Calculated properties

compound	system	method	remark	position of the band's lowest-lying mode in the harmonic approximation [cm⁻¹]	ω_harm (highest mode of the band) [cm⁻¹]	harmonic frequency (E ⊥ surface) [cm⁻¹]	harmonic frequency ω as probed by a surface-parallel IR field [cm⁻¹]
α-cristobalite SiO2(101) with 4.9 single silanols per nm²	band of the antisymmetric deformation of CH3 bonded to Al (8 modes per cell) at the reacting site after the step O-SiMe3* + Al2Me6 → O-Al2Me5* + SiMe4 (earlier: SiMe3(NMe2) binds at O-H and loses NMe2 as HNMe2), 1.6 nm² cell	r2SCAN+rVV10	such values missed their lab check in r2SCAN+rVV10; the product may have lower forms	1437	1477	1449	1459